Computed values

Formula  System  Method  Remark  Result
amorphous In-Ga-Zn oxide (In:Ga:Zn = 1:1:4)  Zn atom (bonded to 4 O; 3.08 Å from the defect) at an O vacancy holding two H (charge 0; as two H on metals; the missing O was bonded to 4 Zn; nearest metals Zn at 1.9 Å, Zn at 2.0 Å, Zn at 2.1 Å, Zn at 2.1 Å and Zn at 3.7 Å)  DFT (r2SCAN)  such values missed their lab check; a learned potential made the glass; includes a lasting rearrangement of the glass  electric quadrupole interaction constant C_Q(⁶⁷Zn) 14.4 MHz; η (EFG) 0.33
amorphous In-Ga-Zn-O (In:Ga:Zn = 1:1:2)  Zn atom (bonded to 4 O; 2.47 Å from the defect) at interstitial H (charge +1; as a hydroxyl; nearest metals Zn at 2.2 Å, Zn at 2.5 Å, Zn at 2.5 Å, In at 2.7 Å and Zn at 3.1 Å)  DFT (r2SCAN)  such values missed their lab check; a learned potential made the glass  electric quadrupole interaction constant C_Q(⁶⁷Zn) -12.6 MHz; η (EFG) 0.86
underdense amorphous InGaZnO<sub>4</sub> of density 5.53 g/cm³  Zn atom (bonded to 4 O; to 5 O without the defect; 3.78 Å from the defect) at an O vacancy (charge +2; the missing O was bonded to 2 In and 1 Ga; nearest metals In at 2.4 Å, In at 2.5 Å, Ga at 2.9 Å, Ga at 3.0 Å and Zn at 3.1 Å)  LAK on r²SCAN geometries  such values missed their lab check; a learned potential made the glass  electric quadrupole interaction constant C_Q(⁶⁷Zn) -22.3 MHz
amorphous ternary oxide containing indium and zinc in a mole ratio of 1 to 5  Zn atom (bonded to 4 O; 3.94 Å from the defect) at an O vacancy holding one H (charge +1; as H on metal; the missing O was bonded to 3 In; nearest metals In at 2.1 Å, In at 2.2 Å, In at 2.9 Å, In at 3.5 Å and Zn at 3.6 Å)  DFT (r2SCAN)  such values missed their lab check; a learned potential made the glass  electric quadrupole interaction constant C_Q(⁶⁷Zn) -16.6 MHz; η (EFG) 0.74
amorphous In-Ga-Zn-O (In:Ga:Zn = 2:1:1)  Zn atom (bonded to 4 O; 3.88 Å from the defect) at an O vacancy (charge 0; the missing O was bonded to 4 In; nearest metals In at 1.7 Å, In at 1.9 Å, In at 2.4 Å, In at 2.7 Å and In at 3.6 Å)  LAK on r²SCAN geometries  such values missed their lab check; a learned potential made the glass  electric quadrupole interaction constant C_Q(⁶⁷Zn) -15.0 MHz
amorphous In-Ga-Zn-O (In:Ga:Zn = 1:3:6)  Zn atom (bonded to 4 O; 3.60 Å from the defect) at an O vacancy (charge 0; the missing O was bonded to 2 Ga and 2 Zn; nearest metals Ga at 1.4 Å, Ga at 1.6 Å, Zn at 2.1 Å, Zn at 2.5 Å and Zn at 3.3 Å)  HSE06 on r²SCAN geometries  such values missed their lab check; a learned potential made the glass  electric quadrupole interaction constant C_Q(⁶⁷Zn) -14.5 MHz
amorphous In-Ga-Zn oxide (In:Ga:Zn = 5:1:6)  Zn atom (bonded to 5 O; to 4 O without the defect; 2.76 Å from the defect) at interstitial H (charge -1; as a hydroxyl; nearest metals Zn at 2.3 Å, Zn at 2.4 Å, Zn at 2.8 Å, Zn at 2.8 Å and In at 2.8 Å)  LAK on r²SCAN geometries  such values missed their lab check; a learned potential made the glass; it may ionize in a larger cell; metals trap two of the electrons, and in HSE06 such forms are almost never as stable as charge +1; includes a lasting rearrangement of the glass  electric quadrupole interaction constant C_Q(⁶⁷Zn) 9.6 MHz
amorphous ternary oxide containing indium and zinc in a mole ratio of 1 to 3  Zn atom (bonded to 3 O; to 4 O without the defect; 2.82 Å from the defect) at an O vacancy holding one H (charge -1; as H on metal; the missing O was bonded to 4 Zn; nearest metals Zn at 1.3 Å, Zn at 1.7 Å, Zn at 1.7 Å, Zn at 2.8 Å and In at 3.3 Å)  LAK on r²SCAN geometries  such values missed their lab check; a learned potential made the glass; it may ionize in a larger cell; metals trap two of the electrons, and in HSE06 such forms are almost never as stable as charge +1; includes a lasting rearrangement of the glass  electric quadrupole interaction constant C_Q(⁶⁷Zn) 53.8 MHz